DFT results

| crystal | system | method | ν_min(O) (lowest of 3 modes, fixed host) [cm^-1] | intermediate frequency among the three frozen-host vibrational modes of the oxygen atom [cm^-1] | ν_max(O) (highest of 3 modes, fixed host) [cm^-1] |
|---|---|---|---|---|---|
| oxygen atom adsorbed on the Al/Ir termination of IrAl(110) | oxygen coverage of 2.0 nm⁻², most stable position | rev-vdW-DF2 | 253 | 429 | 487 |